reaction C2H2* + O* → CHC* + OH* on the Ru(10-15) surface; harmonic transition-state theory on rev-vdW-DF2 (remark: this method missed its lab check on barriers); base-10 logarithm of the per-site forward rate constant in s⁻¹ at 200 °C and unit coverages -2.8; base-10 logarithm of the per-site forward rate constant in s⁻¹ at 300 °C and unit coverages -0.1; base-10 logarithm of the per-site forward rate constant in s⁻¹ at 400 °C and unit coverages 1.9; common logarithm of the rate constant of the back reaction in s⁻¹ per site, at 300 °C and unit coverages -1.4
(110) twin boundary in monoclinic ZrO2; PBEsol (remark: from thin grains and few k-points, so it can be tenths of an eV off; the two grains' band edges are offset, which narrows the gap; a lower structure may exist); position of the highest occupied level relative to the bulk valence band edge 0.01 eV; lowest unoccupied level relative to the bulk conduction band minimum 0.27 eV
amorphous In-Ga oxide (In:Ga = 1:1), Ga atom (with a share of the trapped electrons; neighbours O at 1.86, 1.88 and 1.89 Å; nearest metal Ga at 2.45 Å; 1.58 Å from the defect) at an O vacancy (charge 0; the missing O was bonded to 1 In and 2 Ga; nearest metals Ga at 1.4 Å, Ga at 1.6 Å, In at 2.6 Å, In at 3.8 Å and In at 3.9 Å); r²SCAN ΔSCF (remark: not checked against measurements; a learned potential made the glass); Ga 2p core-level binding energy shift relative to the Ga average in the defect-free film -0.45 eV
C [Fd-3m], Fe_i, neutral, 2 unpaired electrons, 1e20 defects/cm³; r²SCAN + T-matrix and Boltzmann transport (remark: this method missed its lab check; leaves out scattering by the defect's spin or reorientation); lattice thermal conductivity reduction at room temperature 83 %; thermal resistivity increment ΔW (300 K) 2.0 m K/kW
gas-phase DEA channel InBr3(C2H4) + e⁻ → InBr3⁻ + C2H4; ωB97M-V//ωB97X-D3(BJ) (remark: not checked against measurements); thermodynamic threshold energy at 0 K -1.90 eV
the reaction CNH* → NH* + C* on Si-terminated NiSi2(111); harmonic transition-state theory on r²SCAN+rVV10//rev-vdW-DF2 (remark: the same calculation in rev-vdW-DF2 missed its lab check on barriers; the surface itself rearranges; a lower minimum than the products' lies just after the saddle); common logarithm of the rate constant of the back reaction in s⁻¹ per site, at 300 °C and unit coverages 8.0
P4mm BaTiO3(001) slab between two SrO-terminated SrRuO3(001) electrodes held at the same potential, 17 cation planes thick, ending in TiO2, cubic perovskite SrRuO3 strained to fit the film, abrupt single-domain model, with Hf in place of all the outermost cations at its top interface, polarized away from the top interface, planes counted from the interface that the polarization points away from; r²SCAN+rVV10 (remark: not checked against measurements); LDOS at EF (cation plane 1) 0.017 per eV per cation; LDOS at EF (cation plane 2) 0.00078 per eV per cation; LDOS at EF (cation plane 3) 0.00057 per eV per cation; LDOS at EF (cation plane 4) 1.4e-05 per eV per cation; LDOS at EF (cation plane 5) 2.7e-05 per eV per cation; LDOS at EF (cation plane 6) 5.1e-07 per eV per cation
α-cristobalite SiO2(101) with 4.9 single silanols per nm², gain peak (mostly the umbrella of CH3 bonded to Ga) in the infrared difference spectrum (after less before, reacting groups only, field normal to the surface, 20 cm-1 line width) of the step O-H* + GaMe3 → O-GaMe2* + CH4, 1.6 nm² cell; r²SCAN+rVV10 (remark: such values missed their lab check in r2SCAN+rVV10; the product may have lower forms); ν̃_harm 1230 cm⁻¹
gaseous SiCl2(NHMe2), name: dichloro(dimethylamine)silicon; ωB97X-D3(BJ); Hirshfeld charge on Si 0.10 e; Hirshfeld partial charge on each chlorine atom -0.22 e; Hirshfeld charge on the dimethylamine ligand 0.34 e
O2 adsorbed on a free monolayer of MoS2, with one top S in 16 missing, coverage 0.72 per nm², intact; r²SCAN+rVV10; q_ads (Bader, net) -1.13 e; adsorption-induced vacuum level shift 0.08 eV; absolute Hirshfeld spin moment of the adsorbate 0.00 Bohr magnetons
amorphous 1:2:1 indium-gallium-zinc oxide, O atom (bonded to 3 Ga; 3.54 Å from the defect) at an O vacancy holding one H (charge -1; as H on metal; the missing O was bonded to 2 In and 1 Ga; nearest metals Ga at 1.6 Å, In at 1.9 Å, In at 2.3 Å, In at 3.2 Å and Zn at 3.3 Å); HSE06 on r²SCAN geometries (remark: such values missed their lab check; a learned potential made the glass; metals trap two of the electrons, and in HSE06 such forms are almost never as stable as charge +1); ¹⁷O C_Q 5.80 MHz
interstitial hydrogen in amorphous indium gallium zinc oxide (In:Ga:Zn = 2:1:1), mean over O sites bonded to 2 Ga + 1 Zn; r2SCAN (remark: a learned potential made the glass; not checked against measurements); energy relative to the average O site, charge +1 0.08 eV
amorphous Ga-Zn oxide (Ga:Zn = 1:1), O atom (bonded to 2 Ga and 2 Zn at 1.83 to 2.38 Å), defect-free, quenched sample 2; LAK on r²SCAN geometries (remark: such values missed their lab check; a learned potential made the glass); ¹⁷O C_Q 3.38 MHz
electron-induced loss of a singly charged hydrogen cation from gas-phase TeHCl leaving neutral TeCl and 2 free electrons; B2GP-PLYP-D3(BJ)//ωB97X-D3(BJ) (remark: not checked against measurements); thermodynamic threshold energy at 0 K 16.05 eV
the gas-phase reaction ZrCl3 → ZrCl2 + Cl; a collision-limit estimate on r²SCAN-D4//PBE0-D3(BJ) (remark: not checked against measurements; a ground state's spin is unsure); log10 of the upper limit to the high-pressure-limit rate constant (s⁻¹) at 200 °C -39.8; log10 of the upper limit to the high-pressure-limit rate constant (s⁻¹) at 300 °C -29.9; log10 of the upper limit to the high-pressure-limit rate constant (s⁻¹) at 400 °C -22.9
TiSi (titanium silicide) [Pnma], oxygen trapped by the titanium vacancy; r²SCAN+rVV10 on rescaled r²SCAN geometries (remark: not checked against measurements); base-10 logarithm of the number of vacancies per host atom needed to bind half of the oxygen atoms at 100 °C -14.6; base-10 logarithm of the number of vacancies per host atom needed to bind half of the oxygen atoms at 400 °C -8.3; base-10 logarithm of the number of vacancies per host atom needed to bind half of the oxygen atoms at 800 °C -5.4